Calculated properties

exchange reaction RuCl4(g) + GeH4(g) → RuHCl3(g) + GeH3Cl(g) by ωB97X-D3(BJ) (remark: a ground state's spin is unsure) -> d(Ru-Cl) for the reacting bond of reactant 1 2.16 Å, first-reactant Mayer bond order for the Ru–Cl bond that undergoes reaction 1.10, Ru Hirshfeld charge (first reactant) 0.51 e
gas-phase protonolysis TS for RuCl4 + CH3CH(CH3)OH → Ru(CH3CH(CH3)O)Cl3 + HCl, singlet path by ωB97X-D3(BJ) -> breaking Ru–Cl bond length 2.50 Å, order of the breaking ruthenium-chlorine bond from Mayer analysis 0.57, breaking H–O bond length 1.26 Å, order of the breaking hydrogen-oxygen bond from Mayer analysis 0.34, d(Ru–O) of the forming bond 1.86 Å, Mayer bond order (MBO) of the Ru–O bond being formed 0.77
Ru(OH)Cl(CO)3 + H2O → Ru(OH)2(CO)3 + HCl (gas-phase protonolysis) by ωB97X-D3(BJ) -> d(Ru-Cl) for the reacting bond of reactant 1 2.34 Å, first-reactant Mayer bond order for the Ru–Cl bond that undergoes reaction 0.89, Ru Hirshfeld charge (first reactant) 0.41 e, r(H-O) for the reacting bond of reactant 2 0.96 Å, H–O Mayer bond order in the second reactant (reacting bond) 1.00
reactant-side complex (gas-phase ligand exchange, RuHCl(CO)3 + SiH4 → RuH2(CO)3 + SiH3Cl), singlet by ωB97X-D3(BJ) -> Ru–Cl distance (bond broken in the reaction) 2.40 Å, Ru–Cl Mayer BO (bond cleaved in the reaction) 0.72, Si–H distance (bond broken in the reaction) 1.55 Å, Si–H Mayer BO (bond cleaved in the reaction) 0.65, Ru–H separation for the bond created by the reaction 1.82 Å, Ru-H MBO (bond formed on reaction) 0.30
exchange reaction RuCl4(g) + AlH(CH3)2(g) → RuHCl3(g) + Al(CH3)2Cl(g) by ωB97X-D3(BJ) (remark: a ground state's spin is unsure) -> d(Ru-Cl) for the reacting bond of reactant 1 2.16 Å, first-reactant Mayer bond order for the Ru–Cl bond that undergoes reaction 1.10, Ru Hirshfeld charge (first reactant) 0.51 e